Computed values

bare Mo(110) surface, surface Mo atom (bonded to 10 Mo, and to Ti of the adsorbate; level with the adsorbate-free surface's top heavy atom; one of 2 alike) beside the adsorbed product of the step Ti(NMe2)4 → Ti(NMe2)3* + NMe2*, adsorbed at an areal density of 0.89/nm² | RPBE ΔSCF on r²SCAN+rVV10 geometries (remark: its lab check passed, but had no case like this; the product may have lower forms) | molybdenum 3d5/2 electron binding energy below the Fermi level after calibration against a single experimental peak 227.57 eV | Mo 3d5/2 binding energy shift relative to the substrate peak -0.33 eV